Q: What does PET-MAD-S 1.6 (machine-learned potential) give for AlGa5As6 in P31m?
A: The volume is 22.9 Å³ per atom.